## amorphous oxide of In and Zn in the atomic ratio 5:1, O atom (neighbours In at 2.07 Å (which has 6 O), In at 2.07 Å (5 O), In at 2.11 Å (6 O)), defect-free, melt-quenched sample 1, broadened by 1 eV, energy scale aligned to the experimental peak of ZnO
LAK with a full core hole on r2SCAN geometries results
remark: such values missed their lab check; a learned potential made the glass
O K-edge onset energy (σ = 0.25 Mb): 530.94 eV
spectral centroid E_c of the oxygen K-edge absorption in the range 528 to 548 eV: 538.48 eV
oxygen K-edge absorption peak energy (1st of 3 peaks): 532.5 eV
O K-edge NEXAFS peak energy (2nd peak out of 3): 538.5 eV
O K-edge XANES peak position (peak 3 of 3): 542.8 eV

## a-InGaZnO (In:Ga:Zn = 1:3:2), O atom (neighbours Ga at 1.86 Å (which has 4 O), Ga at 1.92 Å (5 O), In at 2.13 Å (5 O)), defect-free, melt-quenched sample 7, broadened by 1 eV, energy scale aligned to the experimental peak of ZnO
r2SCAN with half a core hole results
remark: such values missed their lab check; a learned potential made the glass
O K-edge onset energy (σ = 0.25 Mb): 532.31 eV
spectral centroid E_c of the oxygen K-edge absorption in the range 528 to 548 eV: 538.93 eV
position of the only O K-edge absorption peak: 537.3 eV

## a-InGaZnO (In:Ga:Zn = 1:3:6), O atom (neighbours Ga at 1.90 Å (which has 4 O), Zn at 1.97 Å (4 O), Zn at 2.03 Å (3 O), In at 2.17 Å (5 O); 2.61 Å from the defect) at an O vacancy (charge 0; the missing O was bonded to 1 Ga and 3 Zn; nearest metals Ga at 1.6 Å, Zn at 1.7 Å, Zn at 1.8 Å, Zn at 2.7 Å and Zn at 3.0 Å), broadening = 1 eV, energy calibrated to expt. ZnO peak
r2SCAN with half a core hole results
remark: such values missed their lab check; a learned potential made the glass
O K-edge onset energy (σ = 0.25 Mb): 532.43 eV
spectral centroid E_c of the oxygen K-edge absorption in the range 528 to 548 eV: 538.95 eV
oxygen K-edge absorption peak energy (1st of 3 peaks): 535.0 eV
O K-edge NEXAFS peak energy (2nd peak out of 3): 539.3 eV
O K-edge XANES peak position (peak 3 of 3): 543.8 eV

## amorphous oxide of In and Zn in the atomic ratio 1:3, O atom (of a hydroxyl; neighbours Zn at 2.06 Å (which has 4 O), Zn at 2.07 Å (4 O), Zn at 2.12 Å (4 O); H at 0.972 Å; 0.97 Å from the defect) at interstitial H (charge +1; as a hydroxyl; nearest metals Zn at 2.3 Å, Zn at 2.4 Å, Zn at 2.5 Å, Zn at 2.8 Å and In at 3.3 Å), broadening = 1 eV, energy calibrated to expt. ZnO peak
LAK with a full core hole on r2SCAN geometries results
remark: such values missed their lab check; a learned potential made the glass; includes a lasting rearrangement of the glass
O K-edge onset energy (σ = 0.25 Mb): 533.35 eV
spectral centroid E_c of the oxygen K-edge absorption in the range 528 to 548 eV: 539.19 eV
oxygen K-edge absorption peak energy (1st of 3 peaks): 535.5 eV
O K-edge NEXAFS peak energy (2nd peak out of 3): 538.9 eV
O K-edge XANES peak position (peak 3 of 3): 545.0 eV

## amorphous oxide of In and Zn in the atomic ratio 1:5, O atom (neighbours Zn at 1.92 Å (which has 4 O), Zn at 1.94 Å (4 O), Zn at 1.96 Å (4 O), Zn at 2.02 Å (4 O)), defect-free, melt-quenched sample 2, broadened by 1 eV, energy scale aligned to the experimental peak of ZnO
r2SCAN with half a core hole results
remark: such values missed their lab check; a learned potential made the glass
O K-edge onset energy (σ = 0.25 Mb): 532.13 eV
spectral centroid E_c of the oxygen K-edge absorption in the range 528 to 548 eV: 538.84 eV
oxygen K-edge absorption peak energy (1st of 2 peaks): 534.5 eV
O K-edge NEXAFS peak energy (2nd peak out of 2): 537.8 eV

## a-InGaZnO (In:Ga:Zn = 1:1:2), O atom (neighbours Zn at 1.90 Å (which has 4 O), Zn at 2.04 Å (4 O), In at 2.14 Å (5 O), In at 2.39 Å (6 O)), defect-free, melt-quenched sample 8, broadened by 1 eV, energy scale aligned to the experimental peak of ZnO
r2SCAN with half a core hole results
remark: such values missed their lab check; a learned potential made the glass
O K-edge onset energy (σ = 0.25 Mb): 531.50 eV
spectral centroid E_c of the oxygen K-edge absorption in the range 528 to 548 eV: 538.55 eV
oxygen K-edge absorption peak energy (1st of 5 peaks): 533.7 eV
O K-edge NEXAFS peak energy (2nd peak out of 5): 535.1 eV
O K-edge XANES peak position (peak 3 of 5): 536.9 eV
O K-edge NEXAFS peak position (4th of 5): 539.5 eV

## amorphous oxide of In and Zn in the atomic ratio 2:1, O atom (neighbours In at 2.03 Å (which has 5 O), In at 2.15 Å (6 O), In at 2.18 Å (6 O)), defect-free, melt-quenched sample 5, broadened by 1 eV, energy scale aligned to the experimental peak of ZnO
r2SCAN with half a core hole results
remark: such values missed their lab check; a learned potential made the glass
O K-edge onset energy (σ = 0.25 Mb): 530.82 eV
spectral centroid E_c of the oxygen K-edge absorption in the range 528 to 548 eV: 538.49 eV
oxygen K-edge absorption peak energy (1st of 4 peaks): 533.4 eV
O K-edge NEXAFS peak energy (2nd peak out of 4): 537.7 eV
O K-edge XANES peak position (peak 3 of 4): 539.9 eV
O K-edge NEXAFS peak position (4th of 4): 546.4 eV

## amorphous oxide of In and Zn in the atomic ratio 1:2, O atom (neighbours Zn at 1.96 Å (which has 4 O), Zn at 1.99 Å (4 O), In at 2.20 Å (5 O), In at 2.26 Å (6 O)), defect-free, melt-quenched sample 2, broadened by 1 eV, energy scale aligned to the experimental peak of ZnO
r2SCAN with half a core hole results
remark: such values missed their lab check; a learned potential made the glass
O K-edge onset energy (σ = 0.25 Mb): 531.55 eV
spectral centroid E_c of the oxygen K-edge absorption in the range 528 to 548 eV: 538.39 eV
oxygen K-edge absorption peak energy (1st of 4 peaks): 533.5 eV
O K-edge NEXAFS peak energy (2nd peak out of 4): 535.4 eV
O K-edge XANES peak position (peak 3 of 4): 540.5 eV
O K-edge NEXAFS peak position (4th of 4): 543.4 eV

## amorphous oxide of In and Ga in the atomic ratio 1:5, O atom (neighbours Ga at 1.85 Å (which has 4 O), Ga at 1.89 Å (4 O), Ga at 1.89 Å (4 O)), defect-free, melt-quenched sample 4, broadened by 1 eV, energy scale aligned to the experimental peak of ZnO
r2SCAN with half a core hole results
remark: such values missed their lab check; a learned potential made the glass
O K-edge onset energy (σ = 0.25 Mb): 533.25 eV
spectral centroid E_c of the oxygen K-edge absorption in the range 528 to 548 eV: 539.33 eV
oxygen K-edge absorption peak energy (1st of 3 peaks): 535.7 eV
O K-edge NEXAFS peak energy (2nd peak out of 3): 540.6 eV
O K-edge XANES peak position (peak 3 of 3): 545.7 eV

## a-InGaZnO (In:Ga:Zn = 2:1:3), O atom (neighbours Zn at 1.92 Å (which has 4 O), Ga at 2.07 Å (5 O), Zn at 2.24 Å (5 O), In at 2.30 Å (5 O), In at 2.34 Å (5 O); 2.88 Å from the defect) at an O vacancy (charge +2; the missing O was bonded to 3 In and 1 Zn; nearest metals In at 2.3 Å, In at 2.3 Å, In at 2.4 Å, Zn at 2.8 Å and Zn at 3.3 Å), broadening = 1 eV, energy calibrated to expt. ZnO peak
LAK with a full core hole on r2SCAN geometries results
remark: such values missed their lab check; a learned potential made the glass
O K-edge onset energy (σ = 0.25 Mb): 531.56 eV
spectral centroid E_c of the oxygen K-edge absorption in the range 528 to 548 eV: 538.55 eV
oxygen K-edge absorption peak energy (1st of 3 peaks): 533.0 eV
O K-edge NEXAFS peak energy (2nd peak out of 3): 535.1 eV
O K-edge XANES peak position (peak 3 of 3): 540.0 eV

## amorphous In-Ga-Zn oxide (In:Ga:Zn = 3:1:1), O atom (neighbours Ga at 1.88 Å (which has 5 O), Ga at 2.00 Å (5 O), In at 2.17 Å (6 O)), defect-free, quenched sample 5, 1 eV broadening, energy scale calibrated to ZnO's measured peak
r2SCAN with half a core hole results
remark: such values missed their lab check; a learned potential made the glass
O K-edge onset energy (σ = 0.25 Mb): 532.19 eV
spectral centroid E_c of the oxygen K-edge absorption in the range 528 to 548 eV: 538.51 eV
oxygen K-edge absorption peak energy (1st of 3 peaks): 534.4 eV
O K-edge NEXAFS peak energy (2nd peak out of 3): 536.3 eV
O K-edge XANES peak position (peak 3 of 3): 538.1 eV

## amorphous Ga-Zn oxide (Ga:Zn = 1:5), mean spectrum of 8 random O atoms, defect-free, quenched sample 3, 1 eV broadening, energy scale calibrated to ZnO's measured peak
r2SCAN with a full core hole results
remark: such values missed their lab check; a learned potential made the glass
O K-edge onset energy (σ = 0.25 Mb): 532.30 eV
spectral centroid E_c of the oxygen K-edge absorption in the range 528 to 548 eV: 538.66 eV
position of the only O K-edge absorption peak: 534.6 eV